Computed values

When CsKAuBi in Ama2 is calculated with HSE06, the calculated band gap is 1.3 eV.

We ran RS-DDH on BeZnSe2 in P3m1 (-4.5% uniaxial strain along [0001]) and found that its calculated band gap is 3.6 eV.

We ran WC on Rb3Cl2Br in P-3m1 and found that its calculated band gap is 4.5 eV.

When Lu2Sc2S3O4 in Amm2 is calculated with HSE06, the calculated band gap is 3.0 eV.

We ran DSH on KAgF6 in R-3m (at p = 1.5 GPa) and found that its calculated band gap is 6.2 eV.

When ordered RbCl0.5Br0.5 in P4/mmm (at the lattice parameters of Cs2ClBr) is calculated with r2SCAN, the calculated band gap is 4.7 eV.

We ran HSE06 on TmAgSe2 in P-421m (remark: doubtful) and found that its calculated band gap is 1.4 eV.

When Ca3CoC4 in C2/m (+1% biaxial (100) strain at constant perpendicular cell length) is calculated with PBEsol, the calculated band gap is 0.0 eV.

We ran HSE06 on CdHg2Zn3S6 in Pmm2 and found that its calculated band gap is 1.8 eV.

When ordered Cd0.4Zn0.6Se0.8Te0.2 in R3m is calculated with HSE06, the calculated band gap is 0.8 eV.

We ran SCAN on PtPd3 in P-6m2 and found that its calculated band gap is 0.0 eV.

We ran rMS-RPBEl on SrMg5P4 in P-3m1 and found that its calculated band gap is 1.6 eV.

When ordered Sn0.4Ge0.6S0.4Se0.6 in R3m (under uniaxial strain of -2.25% in the [0001] direction, other dimensions fixed) is calculated with HSE06, the calculated band gap is 0.3 eV.

We ran r2SCAN on Cd2Mg3ZnO6 in P1 and found that its calculated band gap is 1.7 eV.

We ran PBEsol on TaPTe in C2/m (remark: doubtful: it relaxed to a cell whose proportions differ from the given one's by over 8%) and found that its calculated band gap is 0.0 eV.

When LaTiGaGe2 in I-4m2 is calculated with HSE06, the calculated band gap is 0.0 eV.

We ran HSE06 on ordered CsNa0.5Li0.5Te0.25Se0.75 in Fmm2 (at p = 6 GPa) and found that its calculated band gap is 3.0 eV.

We ran HSE06 on HfW2C2 in R-3m and found that its calculated band gap is 0.0 eV.

We ran HSE06 on ordered Sn0.25Si0.75 in P3m1 (-2% axial strain in the [0001] direction) and found that its calculated band gap is 0.5 eV.

When silicon monotelluride in Cmc2_1 (-1% equibiaxial strain in (010)) is calculated with rVV10, the calculated band gap is 0.1 eV. In the lab, unstrained SiTe (amorphous) shows an optical gap of 1.24 eV (mobility edge to mobility edge transition, pump-probe reflectivity).

When ZrCl3Br in Pmn2_1 (at the lattice parameters of SnCl3Br) is calculated with B3LYP, the calculated band gap is 5.4 eV.

We ran LDA on MnPdNi2 in P4/mmm and found that its calculated band gap is 0.0 eV.

When InZr2Ti in P4/mmm is calculated with LDA, the calculated band gap is 0.0 eV.

We ran HSE06 on InGa2Sn in Fm-3m and found that its calculated band gap is 0.0 eV.